Computed values

- VTeSe4 [P-1]: r2SCAN+rVV10 (remark: metallic, and in good metals electrons carry most of the heat) ratio of bulk modulus to shear modulus 1.85, longitudinal acoustic velocity 2.76 km/s, sound velocity vT (shear mode) 1.55 km/s, average sound velocity 1.73 km/s, Debye temperature θD 176 K, theoretical minimum κL 0.38 W/m-K
- UAcPb2S6 [R3]: DFT-HSE06 calculated band gap 2.2 eV
- Ce2TlCs3S6 [C2/m]: r2SCAN+rVV10 average Bader volume per Cs atom 37.2 Å3, average Bader volume per Tl atom 30.8 Å3, average Bader volume per Ce atom 19.1 Å3, average Bader volume per S atom 32.5 Å3
- Nb2Ti2Cu3O12 [C2/m]: DFT-r2SCAN stiffness coefficient c46 0.1 GPa
- Mo2PbTl2O8 [R-3m]: DFT-r2SCAN bulk modulus of elasticity 41.3 GPa
- InCoLa4 [C2/m]: DFT-r2SCAN crystallographic density Dx 6.72 g/cm^3
- La6Ge2Te3S [C2/m]: r2SCAN+rVV10 S 3p electron count per atom (filled states) 4.6, occupied S 3p band center relative to the Fermi level -4.44 eV
- Na2CuV2O4F6·2H2O [P21/c]: DFT-r2SCAN electron effective mass along [010] 16 m₀
- Ac2Ga2S [R-3m]: r2SCAN+rVV10 S 3p electron count per atom (filled states) 4.5, occupied S 3p band center relative to the Fermi level -4.28 eV
- FeCrV2 [Fm-3m]: DFT-r2SCAN Curie temperature 1760 K, magnetic transition temperature (MFA) 2480 K, paramagnetic Curie temperature θp -6090 K, magnon bandwidth 757 meV
- Ca3Mn2O7 [I4/mmm]: r2SCAN+U average net Bader charge per Ca atom 1.60 e, average net Bader charge per Mn atom 2.03 e, average net Bader charge per O atom -1.27 e
- PtIrTi2 [P4/mmm]: DFT-r2SCAN unsigned on-site spin magnetic moment (Ti, w/ SOC) 0.42 μ_B
- Y2CeCs3Se6 [C2/m]: r2SCAN+rVV10 spacing between the uppermost valence band and the next one of like spin 1.48 eV, E_VBM − E_VBM(opposite spin) 1.44 eV
- Mn2HgRb3Br9 [P-3m1]: r2SCAN+U+rVV10 mean Mn spin magnetic moment including the spin polarization it induces 5 μ_B
- Sn3Pd12Mn [P4/mmm]: DFT-r2SCAN Mn–Pd nearest-neighbor distance 2.76 angstrom, minimum Pd–Pd interatomic distance 2.76 angstrom, Pd–Sn nearest-neighbor distance 2.80 angstrom
- AlGa4Zn3Ba2 [P-4m2]: DFT-r2SCAN unscreened Drude plasma energy 4.92 eV, minimum unscreened plasma energy over polarizations 3.34 eV, lowest plasmon energy ħω_pl 11.51 eV, total solar absorptance of an opaque surface 40 %, light transmittance τv of a 10 nm layer 23 %, spectral width of the hyperbolic regime 0.00 eV
- InAgMg3 [Pm-3m]: DFT-r2SCAN absorptive part of the interband relative permittivity at 3 eV 5.9, absorptive part of the interband relative permittivity at 5 eV 1.2
- BiZnSrF [P4/nmm]: DFT-HSE06 calculated Eg^dir 0.46 eV, calculated band gap with SOC 0.00 eV
- CaHClF2 [P2_1/m]: DFT-r2SCAN hole eff. mass (a direction) 1.1 m₀, hole effective mass along b 1.4 m₀
- Heusler AlMnIr2 [Fm-3m]: DFT-r2SCAN net spin moment 0.0 μ_B/atom
- RhSc6Sb2 [P-62m]: DFT-r2SCAN Sc 3d contribution to N(EF) in states per eV per Sc atom 0.68, Rh 4d contribution to N(EF) in states per eV per Rh atom 0.19, Sb 5s contribution to N(EF) in states per eV per Sb atom 0.009, Sb 5p contribution to N(EF) in states per eV per Sb atom 0.060
- Ga2CuPt4La [R-3m]: DFT-r2SCAN unscreened Drude plasma energy 4.68 eV, minimum unscreened plasma energy over polarizations 3.20 eV, lowest plasmon energy ħω_pl 12.84 eV, −ε1/ε2 at 633 nm 0.50, total solar absorptance of an opaque surface 36 %, light transmittance τv of a 10 nm layer 27 %
- Zr2ZnBaN4 [Cmcm]: DFT-r2SCAN N 2p electron count per atom (filled states) 4.4, N 2p-band center vs. VBM (occupied states) -2.40 eV
- Zn6Au2Y [P4/mmm]: DFT-r2SCAN plasma energy 6.86 eV, vF,rms 9.41 ×10⁵ m/s, product of electrical resistivity ρ and carrier mean free path λ 10.6 ×10⁻¹⁶ Ω m², smallest intraband plasma frequency 6.21 eV, highest plasma frequency ωp in any direction 7.17 eV, ρ × λ (best axis) 9.62 ×10⁻¹⁶ Ω m²